Pt2Mo-type VNi2 in Immm was studied in HISS, where its frequency of the lowest Γ-point optical mode (negative values denote imaginary frequencies) equals 177.6 cm^-1. In3Al3Sb2As4 in P3m1 (-1% isotropic strain within the (11-20) plane) was studied in MACE-MPA-0 (machine-learned potential), where its mean atomic volume equals 28 Å3/atom. Within TASK, Li3Au3HF5 in Cm is found to have a conduction-band effective mass of 1.32 m0. ordered In0.375Ga0.625N in P3m1 was studied in DFT (PBEsol), where its bulk elastic modulus equals 162 GPa. Within hybrid DFT (HSE06), Sr2ScSbO6 in R-3 is found to have a computed direct gap E_g,dir of 5.826 eV, a reciprocal of the direction-averaged inverse hole effective mass of 2.017 m0, a C11 of 143.3 GPa, a C12 of 261.4 GPa, a C13 of 90.26 GPa and a C33 of 270.6 GPa. ScW2Al4 in I4/mmm was studied in hybrid DFT (HSE06), where its frequency of the lowest Γ-point optical mode (negative values denote imaginary frequencies) equals 115.2 cm^-1. Within hybrid DFT (HSE06), ordered Ba2Mg0.5Zn1.5Al in Cm is found to have a ΔH_f of -0.2 eV/atom. ordered Cd0.75Zn0.25Se in P3m1 was studied in GLLB-SC, where its computed band gap equals 1.5 eV. ordered Ba2Si0.5Ge0.5O4 in Pmn21 was studied in hybrid DFT (HSE06), where its mass density equals 5.586 g/cm3, its mean nearest-neighbour (NN) spacing equals 1.958 angstrom, its a-axis length equals 5.879 angstrom, its lattice parameter b equals 7.537 angstrom, its c equals 10.44 angstrom and its average bond length from Si to its 4 closest atoms equals 1.640 angstrom. Within HISS, GePb2 in P3m1 is found to have a near-Fermi-level density of states (DOS, window half-width ≈ 0.4 eV) of 0.196 states/eV per atom. YOH in R-3m was studied in AM05, where its mean atomic volume equals 12 Å3/atom. Within DFT (PBEsol), SrScIr4 in F-43m (remark: without LO-TO splitting) is found to have an ω_max(Γ) of 227 cm^-1. Rb2Ca2SbBi in P4mm (+1.5% uniaxial strain along [100]) was studied in hybrid DFT (HSE06), where its computed direct gap E_g,dir equals 1.805 eV. NaGeSb in P63mc was studied in DFT (r2SCAN), where its computed direct gap E_g,dir equals 0.722 eV. Within PET-OMat-S (machine-learned potential), LaZnSi in P63/mmc is found to have a C44 of 59.54 GPa, a Poisson's ratio (Voigt–Reuss–Hill average) of 0.205, a polycrystalline longitudinal sound velocity of 5.071 km/s, a transverse wave speed c_T in a polycrystalline solid of 3.090 km/s and an elastic-constant Debye temperature T_D of 359.4 K. hexagonal zinc telluride in P63mc ([0001], [1-100] shear strain component = +1.12%) was studied in PET-MAD-S 1.6+D3(BJ) (machine-learned potential), where its average lattice thermal conductivity at 300 K equals 27.88 W/(m·K), its κ_ph(300 K) perpendicular to the c axis equals 27.48 W/(m·K), its phonon thermal conductivity along the c-axis at 300 K equals 28.68 W/(m·K) and its average lattice thermal conductivity of the isotopically pure crystal at 300 K equals 29.22 W/(m·K). As measured, unstrained ZnTe (F-43m) has a thermal conductivity of 0.18 W/(cm K) (300 K, lattice part). As measured, unstrained ZnTe (cubic, F-43m) has a thermal conductivity of 0.18 W/(cm K) (300 K). Ti2Sn in I4/mmm ([001], [100] shear strain component = +1.2%) was studied in DFT-LDA, where its near-Fermi-level density of states (DOS, window half-width ≈ 0.2 eV) equals 1.008 states/eV per atom, its mean Fermi velocity ⟨v_F⟩ equals 1.960 10⁵ m/s, its total energy per atom referenced to zero strain equals 0.766 meV per atom and its tangential stress equals 1.191 GPa. LaGa2Sb in P4/mmm was studied in HSE12s (remark: doubtful), where its mean Fermi velocity ⟨v_F⟩ equals 6.334 10⁵ m/s. BaIn2H2 in P-3m1 was studied in PBEsol+D3(BJ), where its mean atomic volume equals 19 Å3/atom. Within DFT (r2SCAN), KCuS in Cmcm is found to have a frequency of the lowest Γ-point optical mode (negative values denote imaginary frequencies) of 64.40 cm^-1, an average lattice thermal conductivity at 300 K of 4.566 W/(m·K) and an average lattice thermal conductivity of the isotopically pure crystal at 300 K of 4.674 W/(m·K). Within PET-OMAD-S (machine-learned potential), Sr2MgAlIn2 in Cm ([010] axis strained uniaxially by +1.5%) is found to have a total energy per atom referenced to zero strain of 0.814 meV per atom and an applied uniaxial stress (σ > 0 for tension) of 0.860 GPa. Sr2LaAgF8 in I4/mmm was studied in DFT (PBEsol), where its frequency of the lowest Γ-point optical mode (negative values denote imaginary frequencies) equals 71.36 cm^-1, its ⟨ε_∞⟩ equals 2.539, its long-wavelength index of refraction (isotropic average) equals 1.593 and its optical birefringence (extraordinary minus ordinary) equals -0.007. Within revTPSS, Al3NPAs in Imm2 (-3% isotropic strain within the (001) plane) is found to have a total energy per atom referenced to zero strain of 14.19 meV per atom and a mean in-plane normal stress in the tension-positive convention of -4.368 GPa. TiV in Cmmm (at the lattice parameters of TiNb) was studied in DFT (r2SCAN), where its computed band gap equals 0.0 eV.